Simulation summary

We ran r2SCAN+U on orthorhombic Cr2Mo3O12 (Pbcn) and found that its maximum magnetic moment on an individual atom is 2.36 μ_B, its saturation magnetization is 0.00 T and its energy advantage of parallel spin alignment over the best alternative arrangement is -9 meV per magnetic atom.

When the (110) facet of Sr₂La₂O₅ (Cmce) is calculated with r2SCAN, the IP is 4.42 eV.

When the (110) surface of Ba4Bi2O (I4/mmm) is calculated with r2SCAN+rVV10, the surface energy σ is 0.58 J/m2.

We ran r2SCAN+rVV10 on CsNa₃P₄O₁₂·4H₂O (Imm2) and found that its shear modulus is 20 GPa and its Young's modulus of elasticity is 50 GPa.

When BeSiP₂ (I4̄2d) (light: lamp, lifetime: 1, gap: HSE06, bands: semilocal) is calculated with AMSET (on r2SCAN's bands), the electron mobility in the cell is 938.2 cm² V⁻¹ s⁻¹ and the μh in the photovoltaic cell is 443.1 cm² V⁻¹ s⁻¹.

When ZnHfN₂ (P3m1) is calculated with r2SCANh, the atomic volume is 12.0 Å³/atom.

When Ba₂MgH₆ (P3̄m1) is calculated with r2SCAN, the shear modulus is 33 GPa and the Young's modulus of elasticity is 78 GPa.

We ran r2SCAN on the (010) facet of Ti₅Sb (Cmmm) and found that its surface energy σ is 1.31 J/m2.

We ran HSE06 on γ-Na2BeF4 (Pnma) and found that its calculated VBM–CBM gap is 9.23 eV.

We ran r2SCAN on the (111) facet of HfTiRu₂ (Fm3̄m) and found that its surface energy σ is 2.92 J/m2.

When magnesium germanium phosphide (MgGeP₂) (I4̄2d) is calculated with LDA, the bulk elastic modulus is 72 GPa.

We ran r2SCAN on Ti₃Ni₄As₄ (Pm) and found that its calculated density is 7.07 g/cc, its energy above the convex hull of competing phases is -30 meV per atom, its cohesive energy of the solid is 4.77 eV per atom and its electronic DOS g(EF) is 0.21 per eV per atom.